Calculated properties

crystal	space group	theory	imaginary part of the dielectric constant due to interband transitions at 0.5 eV	imaginary part of the dielectric constant due to interband transitions at 0.75 eV	imaginary part of the dielectric constant due to interband transitions at 1 eV	imaginary part of the dielectric constant due to interband transitions at 1.25 eV	imaginary part of the dielectric constant due to interband transitions at 1.5 eV	imaginary part of the dielectric constant due to interband transitions at 2 eV
Ti4ZnGaN2	P-6m2	r²SCAN	52	45	51	33	23	18